Simulation summary

1. Mo$_8$W$_2$Nb [C2/m, No. 12]: r2SCAN mean net atomic charge of Nb from Bader analysis 0.72 e, mean net atomic charge of W from Bader analysis -0.16 e, mean net atomic charge of Mo from Bader analysis -0.05 e
2. U$_3$Rb$_4$Si$_4$O$_{17}$ [C2/m, No. 12]: r2SCAN+U shifted to the HSE06 gap zero-frequency electronic refractive index 1.73, high-frequency relative permittivity 2.98, RI at 589 nm 1.77, long-wavelength birefringence 0.138, refractive-index anisotropy at 589 nm 0.205, photon energy at which the direct absorption coefficient reaches 1 μm⁻¹ 2.78 eV
3. Sr2BiFeO6 [P21/c]: HSE06 theoretical smallest direct gap 1.94 eV, theoretical band gap in the presence of spin-orbit coupling 1.95 eV
4. AgPd$_2$Mo [P4/mmm, No. 123]: r2SCAN (remark: metallic, and in good metals electrons carry most of the heat) ratio of bulk modulus to shear modulus 2.64, P-wave velocity V$_P$ 4.87 km/s, shear sound velocity 2.44 km/s, mean sound velocity v$_m$ 2.74 km/s, Θ$_D$ 327 K, amorphous limit of the lattice thermal conductivity 0.87 W m-1 K-1